At the PBEsol on HSE06 geometries level, an Ag-for-Si substitution in 3C-SiC (3C polytype, charge -2, spin 1/2, about C3v symmetry, nucleus: Si with 4 C at 1.87 to 1.89 Å, 4.6 Å from the atom with the most spin, mean of 3 alike) (remark: a mean over unlike nuclei or directions; the isotropic part lacks core polarization) shows a ²⁹Si isotropic hyperfine coupling constant of -2.41 MHz and a ²⁹Si dipolar hyperfine coupling T (A∥ = a_iso + 2T) of -0.84 MHz.
At the HSE06 level, Au on Si's site next to interstitial Fe in diamond cubic Si (Fd-3m) (charge 0, spin 3/2, about Cs symmetry, nucleus: Si with 4 Si at 2.34 to 2.35 Å, 4.74 Å from the atom with the most spin, mean of 2 alike) (remark: the isotropic part lacks core polarization) shows a ²⁹Si isotropic hyperfine coupling constant of -5.84 MHz and a ²⁹Si dipolar hyperfine coupling T (A∥ = a_iso + 2T) of -1.08 MHz.